Computed values

Calculations on PdNi in R-3m with DFT-PBEsol yield a total magnetic moment per atom of 0.50 μ_B/atom.
With DFT (LDA), we obtain for a sheet of indium(III) iodide an EA of 4.68 eV.
With r2SCAN+D3(BJ), we obtain for Ca1 H4 Mg1 O4 in #12 an incompressibility of 50 GPa.
With MACE-MPA-0 (machine-learned potential), we obtain for Hf2 Nb1 S8 Ti1 in #35 a G_VRH of 30.97 GPa, a Young's modulus (Voigt–Reuss–Hill average) of 82.70 GPa, a Voigt-Reuss-Hill Poisson ratio ν_VRH of 0.335, a speed of sound (longitudinal, polycrystalline) of 5.059 km s⁻¹, a polycrystalline transverse sound velocity of 2.519 km s⁻¹ and a θD^el of 303.2 K.
With PBE+D3(BJ), we obtain for W2Mo2Se7Te in P3m1 (-3% biaxial strain in the (0001) plane) a directionally averaged hole effective mass (harmonic mean) of 0.868 mₑ, an E(ε) − E(0) of 27.13 meV atom⁻¹ and a half-trace of the in-plane stress tensor (compression negative) of -7.404 GPa.
Calculations on Ge1 Pd6 Si2 in #189 (uniaxial ε_[11-20] = +1.5%, ε⊥ = 0) with LAK yield a N(E) within ~0.2 eV of EF of 0.243 states/eV per atom.
Calculations on BeAl in P-6m2 (at 4 GPa) with SevenNet-0 (machine-learned potential) yield a cell volume per atom of 12.4 A^3/atom.
Calculations on Cd1 Li2 S4 Si1 in #82 with MACE-MPA-0 (machine-learned potential) yield a cell volume per atom of 21.2 A^3/atom.